DFT results

- rock-salt zirconium mononitride, H incorporated on the N sublattice (H_{N}), 1 in 16: r2SCAN density of states within about 0.4 eV of the Fermi level 0.306 states/eV per atom
- WTa3S7Se (space group Cm), neutral N interstitial defect (N_{i}), 36-atom cell: HISS density of states within about 0.4 eV of the Fermi level 0.346 states/eV per atom
- TiZr3O (space group Pm-3m), neutral missing Ti atom (v_{Ti}), 35-atom cell: LDA density of states within about 0.4 eV of the Fermi level 0.979 states/eV per atom
- Ga3Zn4Sr2Ge (space group C222), neutral Ga-on-Zn antisite (Ga_{Zn}) (site 3 of 3), 30-atom cell: r2SCAN density of states within about 0.4 eV of the Fermi level 0.320 states/eV per atom
- CaAg4P2 (space group P42/mnm), neutral Ag vacancy, 28-atom cell: SCAN density of states within about 0.4 eV of the Fermi level 0.177 states/eV per atom
- RuRh6Pd (space group P4/mmm), neutral Rh-on-Pd antisite, 32-atom cell: LAK density of states within about 0.4 eV of the Fermi level 1.207 states/eV per atom
- SnGe6Si (space group Cm): GFN1-xTB (tight binding) density of states within about 0.4 eV of the Fermi level 0.080 states/eV per atom
- Ti3V2Mo (space group Cmmm): HISS (remark: not the ground state; doubtful) density of states within about 0.4 eV of the Fermi level 0.712 states/eV per atom
- Pt7Rh2La3 (space group C2/m): HISS density of states within about 0.4 eV of the Fermi level 0.470 states/eV per atom
- Mg12RhIn3 (space group P4/mmm): HSE06 density of states within about 0.4 eV of the Fermi level 0.345 states/eV per atom
- cubic ZnNi$_4$U (space group F-43m, no. 216), neutral antisite uranium on the zinc sublattice, 24-atom cell: optB86b-vdW density of states within about 0.4 eV of the Fermi level 1.421 states/eV per atom, spin polarisation near the Fermi level 22.73 %, net spin moment of the cell 5.28 μB, largest spin moment on one atom 1.722 μB
- LaB2C (space group R-3m), neutral C-on-B antisite (C_{B}), 48-atom cell: HSE06 density of states within about 0.4 eV of the Fermi level 0.217 states/eV per atom
- AgCu2I4 (space group I-4), neutral Ag-on-Cu antisite (site 2 of 2), 35-atom cell: r2SCAN-L density of states within about 0.4 eV of the Fermi level 0.795 states/eV per atom
- Zr2Y3CaN6 (space group C2/m), neutral missing N atom (v_{N}) (next to 2 Ca, 3 Y and 1 Zr), 36-atom cell: HSE03 density of states within about 0.4 eV of the Fermi level 0.172 states/eV per atom
- Sn2AuPd3Sb6 (space group R-3): HSE06 density of states within about 0.4 eV of the Fermi level 0.370 states/eV per atom
- Ni5Cr3 (space group Cmmm), neutral missing Cr atom (v_{Cr}) (next to 4 Cr and 8 Ni), 32-atom cell: PBEsol (remark: doubtful) density of states within about 0.4 eV of the Fermi level 1.272 states/eV per atom, spin polarisation near the Fermi level 40.26 %, net spin moment of the cell 9.733 μB, largest spin moment on one atom 1.773 μB
- Sn2Au3Yb2 (space group C2/m), neutral missing Yb atom (v_{Yb}) (next to 7 Au, 6 Sn and 1 Yb), 42-atom cell: SOGGA (remark: doubtful) density of states within about 0.4 eV of the Fermi level 0.387 states/eV per atom
- Ni3Pd3CoMn (space group P4mm), Zn incorporated on the Ni sublattice (Zn_{Ni}) (next to 2 Co, 2 Mn, 6 Ni and 2 Pd), 1 in 12: r2SCAN (remark: doubtful) density of states within about 0.4 eV of the Fermi level 0.707 states/eV per atom
- Mg3Si2 (space group P4/mbm), Al substituting for Si, 1 in 16: AM05 density of states within about 0.4 eV of the Fermi level 0.283 states/eV per atom
- Fe4ScAs2 (space group P42/mnm): MGGAC density of states within about 0.4 eV of the Fermi level 0.606 states/eV per atom, spin polarisation near the Fermi level -37.45 %, largest spin moment on one atom 2.540 μB
- Au2Nb3 (space group I4/mmm), Li incorporated on the Au sublattice (Li_{Au}), 1 in 10: SOGGA density of states within about 0.4 eV of the Fermi level 0.657 states/eV per atom
- Mg7Ga4 (space group P-6m2): sX-LDA density of states within about 0.4 eV of the Fermi level 0.295 states/eV per atom
- PbTe3 (space group P4/nmm): LAK density of states within about 0.4 eV of the Fermi level 0.455 states/eV per atom
- AlGaCu4TiSc (space group P4/mmm), neutral missing Al atom (v_{Al}), 32-atom cell: PBEsol density of states within about 0.4 eV of the Fermi level 0.387 states/eV per atom
- CuCsF3 (space group I4/mcm): r2SCAN density of states within about 0.4 eV of the Fermi level 0.220 states/eV per atom
- Y6As2SbBi3 (space group P-1), neutral missing Y atom (v_{Y}) (next to 3 As and 3 Bi), 36-atom cell: r2SCAN density of states within about 0.4 eV of the Fermi level 0.252 states/eV per atom
- BaCuZnAl (space group R3m), Si substituting for Al, 1 in 8: PBEsol density of states within about 0.4 eV of the Fermi level 0.562 states/eV per atom
- In3Te4 (space group R-3m), S incorporated on the Te sublattice (S_{Te}) (3-fold site), 1 in 16: HSE06+D3(BJ) density of states within about 0.4 eV of the Fermi level 0.193 states/eV per atom
- Pd6IrCo5 (space group Cm), far pair: r2SCAN+rVV10 density of states within about 0.4 eV of the Fermi level 0.813 states/eV per atom, spin polarisation near the Fermi level -55.50 %, net spin moment of the cell 26.34 μB, largest spin moment on one atom 2.225 μB
- Zr2Y3N4 (space group P-3m1): LDA density of states within about 0.4 eV of the Fermi level 0.402 states/eV per atom
- TiHf6C5N2 (space group Cm): N12 (remark: doubtful: the average over energy may be far from the value at the Fermi level itself, and can even change the other way) density of states within about 0.4 eV of the Fermi level 0.199 states/eV per atom
- In2Mg5Sr (space group Immm), neutral In-on-Mg antisite (In_{Mg}) (9-fold site), 24-atom cell: HSE06 density of states within about 0.4 eV of the Fermi level 0.314 states/eV per atom